{"formula": "amorphous InGaZnO4 of low density (5.53 g/cm³)", "case": "Zn atom (bonded to 4 O; 2.97 Å from the defect) at an O vacancy holding one H (charge -1; as H on metal; the missing O was bonded to 1 In, 1 Ga and 1 Zn; nearest metals Zn at 1.8 Å, In at 2.4 Å, Ga at 2.8 Å, In at 2.9 Å and Zn at 3.0 Å)", "xc": "LAK on r²SCAN geometries", "remark": "such values missed their lab check; a learned potential made the glass; metals trap two of the electrons, and in HSE06 such forms are almost never as stable as charge +1; includes a lasting rearrangement of the glass", "⁶⁷Zn NMR quadrupolar coupling parameter C_Q [MHz]": 7.0}